| Formula | Method | Average DOS within approximately ±0.4 eV of the Fermi level [states/eV per atom] |
|---|---|---|
| InTi<sub>2</sub>N MAX phase | LDA | 0.530 |